First-principles data

## C2H2 adsorbed on TiN(111), with a full layer of NH in the places of the next N, coverage 1.08 per nm², intact
r2SCAN+rVV10 results
remark: an idealized termination
shortest C-N bond length between adsorbate and surface: 1.40 Å
largest C-C bond length change, adsorbed minus free molecule: 0.149 Å
largest Δr(C–H) upon adsorption: 0.024 Å